First-principles data

With PBEsol, we obtain for trigonal In₂AlP₃ in P-3m1 (-1% (0001) biaxial strain) a density of states within about 0.2 eV of the Fermi level of 0.476 states/eV per atom, a Drude plasma energy (mean over directions) of 5.550 eV, a Drude plasma energy (in the basal plane) of 5.496 eV, a Drude plasma energy (along c) of 5.658 eV, a resistivity times mean free path, ρλ (mean over directions) of 11.75 10⁻¹⁶ Ω m² and a resistivity times mean free path, ρλ (in the basal plane) of 11.89 10⁻¹⁶ Ω m².
With r2SCAN, we obtain for rhombohedral niobium indium carbide in R-3m (cell parameters taken from Zr₂InC) a density of states within about 0.2 eV of the Fermi level of 0.703 states/eV per atom, a mean Fermi velocity of 3.717 10⁵ m/s, a Drude plasma energy (mean over directions) of 4.402 eV, a Drude plasma energy (in the basal plane) of 4.335 eV, a Drude plasma energy (along c) of 4.534 eV and a resistivity times mean free path, ρλ (mean over directions) of 12.31 10⁻¹⁶ Ω m².
Calculations on hexagonal Mg₄Pt₂SnGe in P-6m2 with LAK yield a density of states within about 0.2 eV of the Fermi level of 0.178 states/eV per atom.
Calculations on TaNb5N3 in Cm with r2SCAN+SOC yield a density of states within about 0.2 eV of the Fermi level of 0.367 states/eV per atom.
Calculations on tetragonal RuCu₃ in I4/mmm with HSE06 yield a density of states within about 0.2 eV of the Fermi level of 0.807 states/eV per atom and a mean Fermi velocity of 2.459 10⁵ m/s.
Calculations on tetragonal SrMgAuSi₂ in I-4m2 with r2SCAN yield a density of states within about 0.2 eV of the Fermi level of 0.225 states/eV per atom, a Drude plasma energy (mean over directions) of 4.514 eV, a Drude plasma energy (in the basal plane) of 4.643 eV, a Drude plasma energy (along c) of 4.243 eV, a resistivity times mean free path, ρλ (mean over directions) of 20.79 10⁻¹⁶ Ω m² and a resistivity times mean free path, ρλ (in the basal plane) of 20.36 10⁻¹⁶ Ω m².
With OFR2, we obtain for Pt3Ag2Cu in P-3m1 (+1% uniaxial strain along [11-20]) a density of states within about 0.2 eV of the Fermi level of 0.429 states/eV per atom.
With AM05, we obtain for orthorhombic Ta₂Nb₂AsBi₃ in Pmm2 a density of states within about 0.2 eV of the Fermi level of 0.289 states/eV per atom.
Calculations on tetragonal SrTiSb in I4/mmm (+0.5% (110) biaxial strain) with PBEsol yield a density of states within about 0.2 eV of the Fermi level of 1.050 states/eV per atom, an energy relative to the unstrained cell of 0.409 meV/atom and a mean in-plane stress, positive in tension of 0.502 GPa.
With PBEsol, we obtain for monoclinic Cr₂Ta₂C₃ in C2/m (+3% (010) biaxial strain) a density of states within about 0.2 eV of the Fermi level of 0.482 states/eV per atom, an energy relative to the unstrained cell of 32.68 meV/atom and a mean in-plane stress, positive in tension of 15.57 GPa.
With r2SCAN, we obtain for tetragonal ZnIn₂ in I4/mcm a density of states within about 0.2 eV of the Fermi level of 0.354 states/eV per atom, a Drude plasma energy (mean over directions) of 8.746 eV, a Drude plasma energy (in the basal plane) of 8.567 eV, a Drude plasma energy (along c) of 9.093 eV, a resistivity times mean free path, ρλ (mean over directions) of 9.231 10⁻¹⁶ Ω m² and a resistivity times mean free path, ρλ (in the basal plane) of 9.737 10⁻¹⁶ Ω m².
Calculations on rhombohedral titanium(IV) sulfide in R3m (cell parameters taken from TiSe₂) with LDA yield a density of states within about 0.2 eV of the Fermi level of 0.926 states/eV per atom and a mean Fermi velocity of 1.332 10⁵ m/s.
With LDA (VWN), we obtain for ScLaAl2Si2 in P-3m1 a density of states within about 0.2 eV of the Fermi level of 0.336 states/eV per atom.
With r2SCAN+rVV10, we obtain for rhombohedral Cd₃SnTe₄ in R-3m (cell parameters taken from Pb₃SnTe₄) a density of states within about 0.2 eV of the Fermi level of 0.183 states/eV per atom.
Calculations on orthorhombic Y₂ZnAl in Imm2 with r2SCAN yield a density of states within about 0.2 eV of the Fermi level of 0.754 states/eV per atom, a mean Fermi velocity of 3.023 10⁵ m/s, a Drude plasma energy (mean over directions) of 3.145 eV, a resistivity times mean free path, ρλ (mean over directions) of 19.79 10⁻¹⁶ Ω m² and an energy relative to the Fm-3m structure of 77.73 meV/atom.
With LDA, we obtain for tetragonal CaPdGeSi₂ in I4mm a density of states within about 0.2 eV of the Fermi level of 0.281 states/eV per atom.